Crystal, Symmetry, Method, Calculated widest gap near the Fermi level [eV], Calculated gap between filled and empty levels [eV]
Cu2ZnSiSe2Te2, C2, r2SCAN+rVV10, 0.700, 0.700